{"formula": "ordered Sc0.6In0.4N", "sg": "C2/m", "case": "In-site Pb, 1 out of 6", "xc": "PBEsol", "ΔE_sub [eV]": 2.46}
{"formula": "InGaAlAs3", "sg": "Cm", "case": "Mg substituting for Ga (site 2 of 2), 1 in 6", "xc": "SevenNet-l3i5 (machine-learned potential)", "ΔE_sub [eV]": -0.31}
{"formula": "Ta3WMo3", "sg": "R3m", "case": "Ta-site Nb (site 3 of 3), 1-in-12 doping, with -2.25% equibiaxial strain parallel to (0001)", "xc": "r²SCAN+rVV10", "remark": "doubtful: it includes the strain energy of another functional's geometry", "ΔE_sub [eV]": 0.21}
{"formula": "HfTiS2Se2", "sg": "P3m1", "case": "Te substituting for S (next to 3 Hf), 1 in 8", "xc": "rVV10", "ΔE_sub [eV]": 1.63}
{"formula": "Zn4TeSe3", "sg": "P-43m", "case": "S substituting for Te, 1 in 4", "xc": "PBE+D3", "remark": "doubtful: it includes the strain energy of another functional's geometry", "ΔE_sub [eV]": -1.28}
{"formula": "CuAu-ordered GaAlAs2", "sg": "P-4m2", "case": "Si substituting for As, 1 in 16", "xc": "PET-OMat-S (machine-learned potential)", "ΔE_sub [eV]": 1.39}
{"formula": "ordered Ga0.5Al0.5P", "sg": "P3m1", "case": "P-site O (next to 3 Al and 1 Ga), 1 out of 18", "xc": "PBEsol", "ΔE_sub [eV]": -1.83}
{"formula": "cubic Li3Bi", "case": "Li-site Cd (next to 4 Bi and 4 Li), 1 out of 24", "xc": "SevenNet-0 (machine-learned potential)", "ΔE_sub [eV]": 1.00}
{"formula": "NbWS3Te", "sg": "P3m1", "case": "S-site As (site 2 of 3), 1 out of 12", "xc": "revTPSS", "remark": "doubtful: it includes the strain energy of another functional's geometry", "ΔE_sub [eV]": 1.60}
{"formula": "ordered Si0.5Ge0.5", "sg": "P-6m2", "case": "Si-site B (next to 4 Si), 1 out of 16", "xc": "PBE", "ΔE_sub [eV]": 0.80}
{"formula": "C11b HfPd2", "case": "Pd-site Au, 1 out of 18", "xc": "r2SCAN", "ΔE_sub [eV]": -0.06}
{"formula": "NbWSTe3", "sg": "P3m1", "case": "Te-site As (site 3 of 3), 1 out of 12", "xc": "r²SCAN+rVV10", "ΔE_sub [eV]": 0.58}
{"formula": "CaPbS2", "sg": "R-3m", "case": "Ca-site Bi, 1 out of 7", "xc": "MACE-MPA-0 (machine-learned potential)", "ΔE_sub [eV]": 4.09}
{"formula": "GeP", "case": "Ge-site Si (site 3 of 3) in a sheet, 1 out of 18", "xc": "PBEsol", "ΔE_sub [eV]": -0.30}
{"formula": "zincblende ScN", "case": "Sc-site Cd, 1 out of 16", "xc": "r2SCAN", "ΔE_sub [eV]": 5.96}
{"formula": "Pt2CuAl2", "sg": "P3m1", "case": "Co substituting for Pt (next to 5 Al, 3 Cu and 3 Pt), 1 in 12", "xc": "PBEsol", "remark": "doubtful", "ΔE_sub [eV]": 1.19}
{"formula": "Na2CaOF2", "sg": "P4/mmm", "case": "Na-site Cd, 1 out of 8", "xc": "r2SCAN", "remark": "doubtful: it includes the strain energy of another functional's geometry", "ΔE_sub [eV]": 2.58}
{"formula": "zincblende AlAs", "sg": "F-43m", "case": "Al-site Cd, 1 out of 27", "xc": "AM05", "remark": "doubtful: it includes the strain energy of another functional's geometry", "ΔE_sub [eV]": 1.58}
{"formula": "TiPtSe2Te2", "sg": "P-3m1", "case": "Pt-site Rh, 1 out of 4", "xc": "MACE-MPA-0 (machine-learned potential)", "remark": "doubtful: it includes the strain energy of another functional's geometry", "ΔE_sub [eV]": -0.22}
{"formula": "TaNb2C3", "sg": "P2/m", "case": "Bi substituting for Ta, 1 in 4", "xc": "SevenNet-l3i5 (machine-learned potential)", "ΔE_sub [eV]": 7.64}
{"formula": "GeSi2", "sg": "P3m1", "case": "Ge-site P (site 1 of 4), 1 out of 12", "xc": "PET-OMat-S (machine-learned potential)", "ΔE_sub [eV]": 0.08}
{"formula": "In2Ga2As3Sb", "sg": "R3m", "case": "Ga-site Hg (site 2 of 2), 1 out of 8", "xc": "r2SCAN", "remark": "doubtful: it includes the strain energy of another functional's geometry", "ΔE_sub [eV]": 1.09}
{"formula": "ThRh2Si2", "sg": "I4/mmm", "case": "Si-site Al, 1 out of 10", "xc": "PBEsol", "ΔE_sub [eV]": 0.68}
{"formula": "HfZr3CN3", "sg": "P3m1", "case": "C-site F, 1 out of 4", "xc": "r2SCAN", "ΔE_sub [eV]": -2.72}
{"formula": "defect chalcopyrite HgGa2Se4", "sg": "I-4", "case": "Se-site Sb, 1 out of 20", "xc": "PET-OMat-S (machine-learned potential)", "ΔE_sub [eV]": 1.62}
{"formula": "TiMo3CN3", "sg": "P3m1", "case": "C-site P, 1 out of 4", "xc": "PBEsol", "ΔE_sub [eV]": 0.97}
{"formula": "SnSi2C3", "sg": "Cm", "case": "Si-site P (site 1 of 4), 1 out of 8", "xc": "PBE", "ΔE_sub [eV]": 1.87}
{"formula": "Nb4VSe8", "sg": "P63/mmc", "case": "P substituting for Se (3-fold site), 1 in 16", "xc": "PBEsol", "ΔE_sub [eV]": 1.28}
{"formula": "wurtzite HgS", "case": "Hg-site In, 1 out of 18", "xc": "PBE+D3", "remark": "doubtful: it includes the strain energy of another functional's geometry", "ΔE_sub [eV]": -0.35}
{"formula": "Mg6AgIn", "sg": "P4/mmm", "case": "Li substituting for Mg (next to 4 In and 8 Mg), 1 in 24", "xc": "PBE", "ΔE_sub [eV]": -0.27}
{"formula": "VMoSTe3", "sg": "P3m1", "case": "Te-site I (site 2 of 3), 1 out of 12", "xc": "SevenNet-0 (machine-learned potential)", "remark": "doubtful: it includes the strain energy of another functional's geometry", "ΔE_sub [eV]": 0.08}
{"formula": "KY2CuS4", "sg": "Cmcm", "case": "S-site Cl (next to 4 Y), 1 out of 16", "xc": "PET-OMat-S (machine-learned potential)", "ΔE_sub [eV]": 0.09}